Calculated properties

hydroxylated α-cristobalite SiO₂(101) (single silanols, 4.9 OH/nm²), V atom (in C3H8O3V; bonded to 3 O, and to O of the surface) of the adsorbed product of the step O-VO(OiPr)2* + H2O → O-VO(OH)(OiPr)* + iPrOH (earlier: VO(OiPr)3 binds at O-H and loses OiPr as iPrOH), coverage 0.61 per nm² by r2SCAN ΔSCF on r2SCAN+rVV10 geometries (remark: not checked against measurements; the product may have lower forms; less sure, as electrons probably drifted into a level that the hole pulls down; less sure for a transition metal in a compound) -> core-level V 2p3/2 binding-energy shift (relative to V bonded to 4 O in gaseous VO(OiPr)3) 0.85 eV, final-state (screening) part of the V 2p3/2 shift (relative to V bonded to 4 O in gaseous VO(OiPr)3) -0.44 eV